DFT results

bilayer of GaSe-type GaInSe2 (Se-Ga-In-Se from the bottom) on GaSe-type GaInSe2 (Se-In-Ga-Se from the bottom) sliding from AbbA BccB to AbbA CaaC stacking, sites lettered from the bottom, anions in capitals
functional: r2SCAN+rVV10
remark: not checked against measurements
interlayer slip barrier per unit interface area: 1.327 meV Å⁻²
C11 component of the monolayer's 2D stiffness tensor: 68.9 N/m
C12 component of the monolayer's 2D stiffness tensor: 18.4 N/m